r2SCAN on r2SCAN+rVV10 geometries predicts that a Cl atom (bonded to Zr, and to Hf of the surface) of intact adsorbed ZrCl4 on fluorinated monoclinic HfO2(-111) surface (18.3 F/nm²) (surface coverage 0.76 nm⁻²) (remark: the surface is metastable, as it has a lower form; partly dissociated, with a bond stretched by over 18%) has a ground-state Bader charge of Cl of -0.63 e, a Cl Bader charge (core-hole state, incl. hole charge) of 0.06 e and a screening electrons gained by the adsorbate with the core hole (Bader count, which overstates charge transfer) of 0.22. r2SCAN on r2SCAN+rVV10 geometries gives a Cl atom (bonded to Mo; accepting an H bond from O; one of 4 alike) of intact adsorbed MoOCl4 on TiO2(001) (anatase, hydroxylated, terminal OH at 4.7 nm⁻²) (surface coverage 0.78 nm⁻²) (remark: the real surface's full reconstruction is left out) a ground-state Bader charge of Cl of -0.46 e, a Cl Bader charge (core-hole state, incl. hole charge) of 0.09 e, a screening electrons gained by the adsorbate with the core hole (Bader count, which overstates charge transfer) of 0.10 and a range of initial-state Cl 2p3/2 core-level shifts among like atoms (max − min) of 0.13 eV. r2SCAN on r2SCAN+rVV10 geometries predicts that a Cl atom (bonded to Si, and to Al of the surface; Cl-Si 2.34 Å, Cl-surface Al 2.33 Å; one of 2 alike) of intact adsorbed SiCl4 on partially F-terminated AlN(0001) (three F to every four top Al atoms) (surface coverage 1.00 nm⁻²) (remark: the slab has an unscreened polarization field; at best metastable, as a reacted form is lower; a bond of the surface opens) has a ground-state Bader charge of Cl of -0.71 e, a Cl Bader charge (core-hole state, incl. hole charge) of -0.01 e, a screening electrons gained by the adsorbate with the core hole (Bader count, which overstates charge transfer) of 0.18 and a range of initial-state Cl 2p3/2 core-level shifts among like atoms (max − min) of 0.17 eV.